{"formula": "the 180° domain wall on (110) in tetragonal BaTiO3", "case": "at -0.5% biaxial strain across the polar axis", "xc": "r2SCAN meta-GGA", "remark": "not checked against measurements; the domains themselves are metastable", "E_DW [mJ/m²]": 18.4}
{"formula": "bare Cu(111)", "case": "reaction Hf(NMe2)4 → C8H23HfN4* + H* (by C-H scission; Hf(NMe2)4 = tetrakis(dimethylamido)hafnium) at a full inhibitor layer of ethanethiol (bound by EtSH → C2H5S* + ½ H2; 6.1 per nm²), less one molecule per cell,, 1.48 nm² cell", "xc": "r2SCAN+rVV10", "remark": "an unconfirmed saddle", "q_B(reacting Cu, TS) from Bader charge analysis [e]": 0.08, "q_B(reacting C, TS) from Bader charge analysis [e]": 0.53, "q_B(reacting H, TS) from Bader charge analysis [e]": -0.24}
{"formula": "SiO₂(101) (α-cristobalite, 4.9 single Si-OH/nm²)", "case": "ordered monolayer of the aminosilane C14H16F17NSi (O-H* + R-SiMe2(NMe2) → O-SiMe2R* + HNMe2, R = 1H,1H,2H,2H-perfluorodecyl), molecules packed at 2.45 per nm², 2 to a cell", "xc": "rev-vdW-DF2", "remark": "this kind of calculation missed its lab check", "molecular layer thickness, taken as the vertical distance from the uncoated surface's top atom to the layer's top atom, H not counted [angstrom]": 11.3}
{"formula": "SbCl₅ (solid)", "case": "molecular crystal, space group C2221", "xc": "PBE0-D4//rev-vdW-DF2", "remark": "the same calculation in rev-vdW-DF2 missed its lab check on differences between like compounds", "sublimation energy at 0 K without ZPE [kJ/mol]": 63.3, "molar enthalpy of sublimation at T = 298 K [kJ/mol]": 58.4, "van der Waals (D4) contribution to the static-lattice sublimation energy [kJ/mol]": 71.5}
{"formula": "sulfur–bismuth neutral-atom pair in isolation", "case": "lowest state found, E(AB) − E(A) − E(B)", "xc": "scalar-relativistic Hartree-Fock", "remark": "not checked against measurements; lacks spin-orbit coupling, which matters here", "potential energy of interaction with the atoms 1 Å apart [eV]": 169.0, "potential energy of interaction with the atoms 1.1 Å apart [eV]": 113.4, "potential energy of interaction with the atoms 1.2 Å apart [eV]": 77.04, "potential energy of interaction with the atoms 1.3 Å apart [eV]": 52.29, "potential energy of interaction with the atoms 1.4 Å apart [eV]": 35.02, "potential energy of interaction with the atoms 1.5 Å apart [eV]": 22.90}
{"formula": "gaseous C5F12", "case": "name: perfluoropentane", "xc": "PBE0-D3(BJ)//ωB97X-D3(BJ)", "ionisation energy (vertical) [eV]": 12.22, "adiabatic ionization potential [eV]": 11.46}
{"formula": "amorphous phase of In-Ga-Zn-O with 4:1:1 cation stoichiometry", "case": "O atom (bonded to 3 In at 2.14 to 2.19 Å), no defects, quench #4", "xc": "r2SCAN with semicore states", "remark": "such values missed their lab check; a learned potential made the glass", "nuclear quadrupole coupling constant C_Q of ¹⁷O [MHz]": -1.73}
{"formula": "distorted, bare (100) slab of cubic TaN", "case": "surface Ta atom (bonded to H and 5 N; 0.5 Å below the adsorbate-free surface's top heavy atom) beside reacted HBr (split into Br (on Ta) and H (on Ta)), 0.65 nm⁻² coverage", "xc": "PBEsol ΔSCF on r2SCAN+rVV10 geometries", "remark": "its lab check passed, but had no case like this; the thin slab distorts; the surface is metastable, as it has a lower form; the slab is probably too thin, so it may be 0.4 eV off; its calibration, in a metal, may not carry over; other products may be lower", "binding energy of the Ta 4f7/2 photoemission line (zero at the Fermi level, calibrated using one measured line) [eV]": 23.57}